Computed values

At the DFT-LDA level, InAl₄As₄Sb (Imm2) (-2.4% uniaxial strain along [100]) shows a volume of 24.3 Å³ per atom.
According to EAM (force field), WMoCo₆ (P-6m2) (+1.6% biaxial strain in the (11-20) plane) has an energy relative to the unstrained cell of -17.16 meV/atom and a mean in-plane stress, positive in tension of 0.308 GPa.
According to PET-OMat-S (machine-learned potential), Co₂Pd₂SiGe (P-6m2) (remark: not the ground state) has a formation energy of -0.19 eV per atom.
According to PBE+D3(BJ), BiScSTe₂ (R3m) has a volume of 27.5 Å³ per atom.